1. BH* → B* + H* on F-precovered Mo(110) (10.7 F/nm²), 1.12 nm² cell: harmonic transition-state theory on r2SCAN+rVV10//rev-vdW-DF2 (remark: the same calculation in rev-vdW-DF2 missed its lab check on clean surfaces' barriers; the layer rearranges into a higher form than its reference, and a lower one may exist; the layer has a lower arrangement that the search missed; the barrier may be too high, as the path starts above the reactants' lowest state) log10 k_fwd (s⁻¹) at 200 °C 5.2, log10 k_fwd (s⁻¹) at 300 °C 6.5, log10 k_fwd (s⁻¹) at 400 °C 7.4
2. surface step CH2CH* + O* → CH2C* + OH* on the (0001) face of ruthenium: harmonic transition-state theory on r2SCAN+rVV10//rev-vdW-DF2 (remark: the same calculation in rev-vdW-DF2 missed its lab check on barriers) log10 of the forward reaction rate per site in s⁻¹ at unit coverages and 200 °C -0.8, log10 of the forward reaction rate per site in s⁻¹ at unit coverages and 300 °C 1.7, log10 of the forward reaction rate per site in s⁻¹ at unit coverages and 400 °C 3.5, log₁₀(k_−1/s⁻¹), reverse step, per site with θ = 1 for each reacting adsorbate, T = 300 °C 3.6